Q: What does PET-OMat-S (machine-learned potential) give for the point defect Mg_Nb (4-fold site) in γ-Nb4N3 (I4/mmm) (sublattice concentration 1/20)?
A: The substitution energy is 0.30 eV.

Q: What does MS-B86bl give for the point defect In_Zn in Zn2IrMg2 (C2/c) (sublattice concentration 1/12) (remark: doubtful: it includes the strain energy of another functional's geometry)?
A: The substitution energy is 0.26 eV.

Task: estimate the SCAN result for the point defect Se_B in Pt3B (P6_322) (sublattice concentration 1/6) (remark: doubtful: it includes the strain energy of another functional's geometry).
Answer: substitution energy 1.66 eV

Q: What does SevenNet-l3i5 (machine-learned potential) give for the point defect Mn_Mg in Zn2Au4LaMg (R-3m) (sublattice concentration 1/4)?
A: The substitution energy is 1.21 eV.

Q: What does PET-OMAD-S (machine-learned potential) give for the point defect Si_In in InHf3N (Cmcm) (sublattice concentration 1/6)?
A: The substitution energy is -1.05 eV.

Q: What does AM05 give for the point defect Li_Sc in NaCl-type ScSe (sublattice concentration 1/16) (remark: doubtful: it includes the strain energy of another functional's geometry)?
A: The substitution energy is -0.35 eV.

Q: What does MACE-MPA-0 (machine-learned potential) give for the point defect B_N (next to 4 Hf and 2 Zr) in TiZrHf2N4 (P4/mmm) (sublattice concentration 1/16)?
A: The substitution energy is 2.04 eV.

Task: estimate the DFT (PBEsol) result for Bi substituting for V in a sheet of HfVS2Se2 (1 in 6).
Answer: substitution energy 2.15 eV

Task: estimate the DFT (PBEsol) result for the point defect Zr_Ti in Al16Pt7Ti6 (Fm-3m) (sublattice concentration 1/6).
Answer: substitution energy -0.53 eV

Q: What does DFT (PBEsol) give for Zn substituting for Ga in Sc2RhGa3 (P63/mmc) (1 in 18)?
A: The substitution energy is 0.31 eV.

Q: What does rVV10 give for the point defect Sn_Mg in Ag5MgCa4 (P4/mmm) (sublattice concentration 1/4) (remark: doubtful: it includes the strain energy of another functional's geometry)?
A: The substitution energy is 0.21 eV.

Task: estimate the r2SCAN meta-GGA result for S substituting for C (site 2 of 2) in Hf8C3N2 (C2/m) (1 in 6).
Answer: substitution energy 0.71 eV

Task: estimate the r2SCAN+D3(BJ)-ATM result for Te substituting for Br in Ba2F2BrI (P4mm) (1 in 4).
Answer: substitution energy 3.29 eV

Task: estimate the DFT (PBEsol) result for the point defect Hf_Ti in W6Ti (R-3m) (sublattice concentration 1/4).
Answer: substitution energy 0.58 eV

Q: What does rMS-RPBEl give for the point defect Al_Pb (site 2 of 4) in SnPb4Se4Te (Cm) (sublattice concentration 1/12) (remark: doubtful: it includes the strain energy of another functional's geometry)?
A: The substitution energy is 0.51 eV.

Q: What does MACE-MPA-0 (machine-learned potential) give for the point defect P_O (4-fold site) in T′-CuLa2O4 (sublattice concentration 1/20)?
A: The substitution energy is 6.37 eV.

Q: What does HSE06 hybrid DFT give for the point defect P_O (site 4 of 8) in TiHf3O8 (Pm) (sublattice concentration 1/32) (remark: doubtful: two programs disagree under PBEsol)?
A: The substitution energy is 7.14 eV.

Task: estimate the MACE-MPA-0 (machine-learned potential) result for Ga substituting for Au (14-fold site) in Ca3ScAu4 (P4/mmm) (1 in 16).
Answer: substitution energy 0.82 eV

Q: What does HSE06 hybrid DFT give for Pb substituting for Mo (site 4 of 4) in W5Mo7 (P2/m) (1 in 14)?
A: The substitution energy is 2.99 eV.

Task: estimate the vdW-DF2 result for the point defect Al_Si in Ag3SiTe4 (I-42m) (sublattice concentration 1/5) (remark: doubtful: it includes the strain energy of another functional's geometry).
Answer: substitution energy -1.23 eV

Task: estimate the r2SCAN meta-GGA result for the point defect H_O (5-fold site) in Al2BaO4 (P6_322) (sublattice concentration 1/24).
Answer: substitution energy 6.70 eV

Task: estimate the PET-MAD-S 1.6 (machine-learned potential) result for the point defect Al_Ga (14-fold site) in Ga3NbTi4 (I4/mmm) (sublattice concentration 1/12) (remark: doubtful: it relaxed to a cell whose proportions differ from the given one's by over 8%).
Answer: substitution energy 0.20 eV

Q: What does HSE06 hybrid DFT give for the point defect Bi_Se in α-GeSe (sublattice concentration 1/16) (remark: doubtful: it includes the strain energy of another functional's geometry)?
A: The substitution energy is 1.94 eV.

Task: estimate the r2SCAN meta-GGA result for the point defect Cl_O (site 2 of 2) in MoWMg2O6 (R3) (sublattice concentration 1/24).
Answer: substitution energy 3.89 eV

Task: estimate the optB88-vdW result for Ag substituting for Pt in PtCu3 (Pm-3m) (1 in 8) (remark: doubtful: it includes the strain energy of another functional's geometry).
Answer: substitution energy 0.63 eV

Task: estimate the DFT (PBEsol) result for the point defect Ti_Zr in Ru7Zr4Si6 (Im-3m) (sublattice concentration 1/8).
Answer: substitution energy 0.58 eV

Task: estimate the HSE06 hybrid DFT result for the point defect Ge_In in Al5InSb6 (P3m1) (sublattice concentration 1/4) (remark: doubtful: it includes the strain energy of another functional's geometry).
Answer: substitution energy 1.25 eV

Q: What does DFT (PBEsol) give for the point defect Ga_Pt in PtCs2Cl4 (P4/mmm) (sublattice concentration 1/4)?
A: The substitution energy is -0.34 eV.

Q: What does MACE-MPA-0 (machine-learned potential) give for the point defect Zn_Ni in CuNi3S8 (R-3) (sublattice concentration 1/6)?
A: The substitution energy is -0.18 eV.

Task: estimate the DFT (PBEsol) result for the point defect Se_Cl in NaO2Cl (C2/c) (sublattice concentration 1/6).
Answer: substitution energy -1.51 eV

Task: estimate the DFT (PBEsol) result for the point defect Cr_Nb in double perovskite NbAlSr2O6 (sublattice concentration 1/4).
Answer: substitution energy 4.38 eV

Task: estimate the DFT (PBEsol) result for the point defect Ir_Ru (site 2 of 3) in Ga4CoRu3La2 (C222) (sublattice concentration 1/9).
Answer: substitution energy -0.88 eV